Calculated properties

Within r²SCAN+D3(BJ), a 2D form of orthorhombic copper metagermanate (space group #51) (1 layer) (remark: not the ground state) is found to have a maximum site-projected spin moment of 0.656 μB.